DFT results

formula; space group; theory; result
Mg2N4NbZr; P2/m, monoclinic; r²SCAN; "Drude plasma frequency 3.99 eV; RMS Fermi velocity 5.48 ×10⁵ m/s; bulk resistivity × electron mean free path 17.4 ×10⁻¹⁶ Ω m²; minimum plasma energy ħω_p 2.96 eV; maximum Drude plasma frequency 4.80 eV; resistivity–mean free path product along the best axis 12.2 ×10⁻¹⁶ Ω m²"
KCuTiTeSe2; Cmcm; r2SCAN+rVV10; "Drude plasma frequency 1.05 eV; RMS Fermi velocity 3.27 ×10⁵ m/s; bulk resistivity × electron mean free path 156 ×10⁻¹⁶ Ω m²; minimum plasma energy ħω_p 0.07 eV; maximum Drude plasma frequency 1.45 eV; resistivity–mean free path product along the best axis 91.4 ×10⁻¹⁶ Ω m²"
C2La6NO2; C2/m, monoclinic; r²SCAN; "Drude plasma frequency 3.17 eV; RMS Fermi velocity 4.95 ×10⁵ m/s; bulk resistivity × electron mean free path 25.0 ×10⁻¹⁶ Ω m²; minimum plasma energy ħω_p 2.85 eV; maximum Drude plasma frequency 3.35 eV; resistivity–mean free path product along the best axis 22.2 ×10⁻¹⁶ Ω m²"
CaLa4Y; P4/mmm; r²SCAN; "Drude plasma frequency 2.52 eV; RMS Fermi velocity 2.92 ×10⁵ m/s; bulk resistivity × electron mean free path 24.1 ×10⁻¹⁶ Ω m²; minimum plasma energy ħω_p 1.18 eV; maximum Drude plasma frequency 2.97 eV; resistivity–mean free path product along the best axis 17.5 ×10⁻¹⁶ Ω m²"
Ir2NbW; Pmmm, orthorhombic; r²SCAN; "Drude plasma frequency 7.46 eV; RMS Fermi velocity 7.22 ×10⁵ m/s; bulk resistivity × electron mean free path 6.79 ×10⁻¹⁶ Ω m²; minimum plasma energy ħω_p 7.35 eV; maximum Drude plasma frequency 7.65 eV; resistivity–mean free path product along the best axis 6.19 ×10⁻¹⁶ Ω m²"
NbV4W5; P4/mmm, tetragonal; r²SCAN; "Drude plasma frequency 6.90 eV; RMS Fermi velocity 5.79 ×10⁵ m/s; bulk resistivity × electron mean free path 6.90 ×10⁻¹⁶ Ω m²; minimum plasma energy ħω_p 5.79 eV; maximum Drude plasma frequency 7.40 eV; resistivity–mean free path product along the best axis 5.94 ×10⁻¹⁶ Ω m²"
AgLa2Pt4Zn3; P-4m2, tetragonal; r²SCAN; "Drude plasma frequency 3.91 eV; RMS Fermi velocity 5.14 ×10⁵ m/s; bulk resistivity × electron mean free path 17.6 ×10⁻¹⁶ Ω m²; minimum plasma energy ħω_p 3.79 eV; maximum Drude plasma frequency 3.97 eV; resistivity–mean free path product along the best axis 17.6 ×10⁻¹⁶ Ω m²"
AgCu2MnS4; I-42m, tetragonal; r²SCAN; "Drude plasma frequency 2.66 eV; RMS Fermi velocity 3.21 ×10⁵ m/s; bulk resistivity × electron mean free path 24.5 ×10⁻¹⁶ Ω m²; minimum plasma energy ħω_p 2.57 eV; maximum Drude plasma frequency 2.83 eV; resistivity–mean free path product along the best axis 23.4 ×10⁻¹⁶ Ω m²"
Co2ZnAl; P4/mmm; r²SCAN; "Drude plasma frequency 2.89 eV; RMS Fermi velocity 2.55 ×10⁵ m/s; bulk resistivity × electron mean free path 16.7 ×10⁻¹⁶ Ω m²; minimum plasma energy ħω_p 2.85 eV; maximum Drude plasma frequency 2.96 eV; resistivity–mean free path product along the best axis 14.6 ×10⁻¹⁶ Ω m²"
AuPdPt; P3m1, trigonal; r²SCAN; "Drude plasma frequency 6.40 eV; RMS Fermi velocity 4.80 ×10⁵ m/s; bulk resistivity × electron mean free path 7.00 ×10⁻¹⁶ Ω m²; minimum plasma energy ħω_p 5.87 eV; maximum Drude plasma frequency 6.65 eV; resistivity–mean free path product along the best axis 6.18 ×10⁻¹⁶ Ω m²"
AsEuHO4; P2/c, monoclinic; r²SCAN; "Drude plasma frequency 0.67 eV; RMS Fermi velocity 1.41 ×10⁵ m/s; bulk resistivity × electron mean free path 359 ×10⁻¹⁶ Ω m²; minimum plasma energy ħω_p 0.63 eV; maximum Drude plasma frequency 0.70 eV; resistivity–mean free path product along the best axis 330 ×10⁻¹⁶ Ω m²"
CrInSe2; R3m, rhombohedral; r²SCAN; "Drude plasma frequency 1.77 eV; RMS Fermi velocity 4.39 ×10⁵ m/s; bulk resistivity × electron mean free path 73.6 ×10⁻¹⁶ Ω m²; minimum plasma energy ħω_p 1.71 eV; maximum Drude plasma frequency 1.88 eV; resistivity–mean free path product along the best axis 69.4 ×10⁻¹⁶ Ω m²"
CuIrLa2Pd; P4/nmm, tetragonal; r²SCAN; "Drude plasma frequency 3.26 eV; RMS Fermi velocity 5.25 ×10⁵ m/s; bulk resistivity × electron mean free path 26.0 ×10⁻¹⁶ Ω m²; minimum plasma energy ħω_p 1.79 eV; maximum Drude plasma frequency 3.79 eV; resistivity–mean free path product along the best axis 19.7 ×10⁻¹⁶ Ω m²"
Al9Y3Zn2; Immm, orthorhombic; r²SCAN; "Drude plasma frequency 3.93 eV; RMS Fermi velocity 6.53 ×10⁵ m/s; bulk resistivity × electron mean free path 22.7 ×10⁻¹⁶ Ω m²; minimum plasma energy ħω_p 3.63 eV; maximum Drude plasma frequency 4.43 eV; resistivity–mean free path product along the best axis 19.2 ×10⁻¹⁶ Ω m²"
B2 OsZr; -; r²SCAN; "Drude plasma frequency 4.84 eV; RMS Fermi velocity 9.32 ×10⁵ m/s; bulk resistivity × electron mean free path 19.8 ×10⁻¹⁶ Ω m²"
LaMg2Pd4Zn; R-3m; r²SCAN; "Drude plasma frequency 4.44 eV; RMS Fermi velocity 4.97 ×10⁵ m/s; bulk resistivity × electron mean free path 13.7 ×10⁻¹⁶ Ω m²; minimum plasma energy ħω_p 4.40 eV; maximum Drude plasma frequency 4.45 eV; resistivity–mean free path product along the best axis 13.7 ×10⁻¹⁶ Ω m²"